Simulation summary

| compound | method | remark | closest Zr separation at the diffusion saddle point (lowest-barrier hop) [Å] | adatom z coordinate at the saddle point of the easiest hop, with the clean surface's topmost atom at z = 0 [Å] | Bader charge in the transition state (TS) of the easiest hop [e] | abs(m$_s$) of the adatom from Hirshfeld partitioning, saddle point of the lowest-barrier hop [μ_B] |
|---|---|---|---|---|---|---|
| individual Au atom on an uncovered ZrN(100) substrate | r2SCAN+rVV10 | the program warned about an electronic state | 2.67 | 2.62 | -0.71 | 0.00 |